Calculated properties

Within rev-vdW-DF2, a single Ga-for-Co substitution 3.8 Å under the mixed Co–Si termination of CoSi$_2$(110) is found to have a perpendicular height of gallium measured from the outermost atoms of the clean surface of -3.64 angstrom, a deviation of the gallium atom from the regular lattice position of 0.15 angstrom, a shortest d(Ga–Si) of 2.51 angstrom, a net charge on gallium (Bader partitioning) of -0.30 e and a maximal displacement magnitude among host atoms of 0.35 angstrom.